Simulation summary

DFT-LDA gives HfTaSnS₆ [Cm, monoclinic] (remark: doubtful: it includes the strain energy of another functional's geometry) a ΔH_f of -1.09 eV atom⁻¹.

DFT-LDA predicts that Mg₅ZnSTe₅ [P3m1, trigonal] has a ΔH_f of -0.82 eV atom⁻¹.

DFT-LDA predicts that Ca₂SnTe₃ [P-3m1, trigonal] has a ΔH_f of -1.19 eV atom⁻¹.

r2SCAN+D3(BJ) gives 14H-SiC a ΔH_f of -0.38 eV atom⁻¹. Measurements on SiC (cubic, beta, F-43m) find a formation enthalpy of -65.3 kJ/mol, or -0.338 eV/atom (298.15 K).

SevenNet-0 (machine-learned potential) predicts that Ag₃In₄ [C2/m, monoclinic] has a ΔH_f of -0.02 eV atom⁻¹.

MACE-MPA-0+D3(BJ) (machine-learned potential) predicts that BeCu₂I₄ [I-42m, tetragonal] has a ΔH_f of -0.54 eV atom⁻¹.

GGA-PBEsol gives Cs₂NbVS₄ [P-6m2, hexagonal] a ΔH_f of -1.06 eV atom⁻¹.

r2SCAN meta-GGA gives Co2Fe2Ni3 [Cm] a ΔH_f of -0.04 eV atom⁻¹.